First-principles data

crystal & symmetry & case & functional & remark & volume [Å^3/atom] \\
\hline
MoGa12 & Im-3 & - & PET-OMat-S (machine-learned potential) & - & 18 \\
HfGe2SiO8 & Immm & - & GGA-PBEsol & - & 10 \\
Y8C2BiPb3 & Amm2 & +0.8% biaxial strain in the (001) plane & PET-MAD-S 1.6 (machine-learned potential) & - & 27 \\
MnCu3Al2 & P4/mmm & - & MACE-MPA-0 (machine-learned potential) & not the ground state & 13 \\
CsTmO2 & R-3m & - & MACE-MPA-0 (machine-learned potential) & - & 18 \\
Nb10FeCo & I4/mmm & - & GGA-PBEsol & - & 16 \\
Sn2H2Cl4 & P21/c & - & rVV10 & - & 24 \\
SrIrIn & Pnma & - & r²SCAN & - & 24 \\